## ordered LiSn0.5Ge0.5S2 (space group I-42m, tetragonal)
PBEsol results
formation enthalpy: -0.8 eV/atom

## ordered Cs0.5Na0.5MgBi (space group P4mm, tetragonal)
r²SCAN results
density: 4.729 g/cc
average distance from each atom to its closest neighbor: 3.188 angstrom
unit-cell parameter a: 4.828 angstrom
lattice parameter c: 9.377 angstrom
average distance from the Bi site to its 4 nearest neighbors: 2.986 angstrom

## TiRu2PtAl2 (space group Cmmm, orthorhombic)
r²SCAN+SOC results
formation enthalpy: -1.0 eV/atom

## HgSc4As4Se (space group R3m), -1.5% uniaxial strain along [11-20]
revPBE0+SOC results
calculated lowest direct bandgap: 2.808 eV